We ran HSE06, with the vacuum from r2SCAN+rVV10 on the (001) surface of NbO(AsO4) [P4/n] and found that its electron affinity by HSE06 at the most stable face is 5.64 eV.

When the (10-11) surface plane of GaAlAs₂O₈ [P-31m] is calculated with HSE06, with the vacuum from r2SCAN+rVV10, the electron affinity by HSE06 at the most stable face is 5.61 eV.

When the (010) surface plane of InNbO₄ [P2/c] is calculated with HSE06, with the vacuum from r2SCAN+rVV10, the electron affinity by HSE06 at the most stable face is 3.10 eV.

We ran HSE06, with the vacuum from r2SCAN+rVV10 on the (010) surface plane of Ag₂Nb₃O₇F₃ [Cc] and found that its electron affinity by HSE06 at the most stable face is 5.20 eV.